First-principles data

[r2SCAN with independent particles and HSE06's gap, where absorption reaches 1 per μm] cesium copper gold arsenide Cs₃CuAu₂As₂ (C2/m), gap: HSE06, wavelength: 589, thickness: 500 (remark: by direct transitions alone, 0.08 eV above the indirect gap): photon energy at α = 1 × 10⁴ cm⁻¹ = 1.96 eV
[an independent-particle absorption spectrum (r2SCAN, shifted to HSE06's gap)] potassium silver antimonide K₃Ag₃Sb₂ (R-3m): photon energy at α = 1 × 10⁴ cm⁻¹ = 1.75 eV, high-frequency dielectric constant ε∞ in the independent-particle approximation = 8.29, difference in optical absorption threshold between polarizations = 0.44 eV, theoretical blueshift of the optical absorption onset from the electronic band gap = 0.01 eV
[r2SCAN with independent particles and HSE06's gap, where absorption reaches 1 per μm] RbBr₂Cl (R3m) (remark: by direct transitions alone, 0.29 eV above the indirect gap): photon energy at α = 1 × 10⁴ cm⁻¹ = 3.54 eV
[r2SCAN+rVV10 with independent particles and HSE06's gap, where absorption reaches 1 per μm] cesium palladium thallium arsenide CsPdTlAs₂ (Cmcm), gap: HSE06, wavelength: 589, thickness: 500 (remark: by direct transitions alone, 0.19 eV above the indirect gap): photon energy at α = 1 × 10⁴ cm⁻¹ = 1.03 eV
[r2SCAN+rVV10 with independent particles and HSE06's gap, where absorption reaches 1 per μm] SnAs₂Te₃I₂ (R-3m) (remark: by direct transitions alone, 0.09 eV above the indirect gap): photon energy at α = 1 × 10⁴ cm⁻¹ = 0.95 eV
[r2SCAN+rVV10 with independent particles and HSE06's gap, where absorption reaches 1 per μm] InNbCl6 (P312): photon energy at α = 1 × 10⁴ cm⁻¹ = 1.10 eV
[an independent-particle absorption spectrum (r2SCAN, shifted to HSE06's gap)] LiBaP (P-6m2): photon energy at α = 1 × 10⁴ cm⁻¹ = 1.39 eV, high-frequency dielectric constant ε∞ in the independent-particle approximation = 7.68, difference in optical absorption threshold between polarizations = 0.77 eV, theoretical blueshift of the optical absorption onset from the electronic band gap = 0.02 eV
[r2SCAN with independent particles and r2SCAN's gap, where absorption reaches 1 per μm] RbCd₂As₂H (I4mm) (remark: by direct transitions alone, 0.21 eV above the indirect gap): photon energy at α = 1 × 10⁴ cm⁻¹ = 1.00 eV
[an independent-particle absorption spectrum (r2SCAN+D4, shifted to HSE06's gap)] NbOCl₂ (C2) (remark: by direct transitions alone, 0.19 eV above the indirect gap): photon energy at α = 1 × 10⁴ cm⁻¹ = 2.06 eV
[r2SCAN+rVV10 with independent particles and r2SCAN+rVV10's gap, where absorption reaches 1 per μm] CdSnAsP (I2₁2₁2₁): photon energy at α = 1 × 10⁴ cm⁻¹ = 0.61 eV
[r2SCAN with independent particles and HSE06's gap, where absorption reaches 1 per μm] Hg2CdSnF6 (Pnnm) (remark: by direct transitions alone, 0.08 eV above the indirect gap): photon energy at α = 1 × 10⁴ cm⁻¹ = 3.32 eV
[r2SCAN with independent particles and HSE06's gap, where absorption reaches 1 per μm] NbO2F (Imma) (remark: by direct transitions alone, 0.35 eV above the indirect gap): photon energy at α = 1 × 10⁴ cm⁻¹ = 3.02 eV
[an independent-particle absorption spectrum (r2SCAN, shifted to HSE06's gap)] mercury scandium fluoride Hg₄ScF₅ (Cmmm) (remark: by direct transitions alone, 1.36 eV above the indirect gap): photon energy at α = 1 × 10⁴ cm⁻¹ = 2.21 eV
[r2SCAN with independent particles and HSE06's gap, where absorption reaches 1 per μm] LuSBr (Pmmn) (remark: 0.61 eV above the gap): photon energy at α = 1 × 10⁴ cm⁻¹ = 4.51 eV
[r2SCAN with independent particles and HSE06's gap, where absorption reaches 1 per μm] antiferrodistortive SrTiO₃ (remark: 0.34 eV above the gap): photon energy at α = 1 × 10⁴ cm⁻¹ = 3.72 eV
[r2SCAN+rVV10 with independent particles and HSE06's gap, where absorption reaches 1 per μm] potassium gold telluride KAu₃Te₂ (P-3m1) (remark: by direct transitions alone, 0.70 eV above the indirect gap): photon energy at α = 1 × 10⁴ cm⁻¹ = 1.97 eV